According to SG4, Hf2Nb7 in C2/m, No. 12 has a volume of 18 Å3/atom.
According to r2SCAN, BeCdSn2Sb4 in I-4, No. 82 has a wavenumber of the lowest-lying optical phonon at the Brillouin zone centre (negative if imaginary) of 48.09 cm^-1.